Calculations on Ge₂SbGaTe₅ (P3m1) with r²SCAN+rVV10 yield a DOS near EF (about ±0.4 eV) of 0.342 states/eV per atom.
With DFT-PBEsol, we obtain for Ba2ZrTiSe6 (P-3m1) (on the lattice of Ba2ZrTiS6) a DOS near EF (about ±0.2 eV) of 0.315 states/eV per atom.